First-principles data

As₄Nb₃Te₄V (C2), pressure: 6 GPa by DFT (PBEsol) => net spin moment 0.00 μB per atom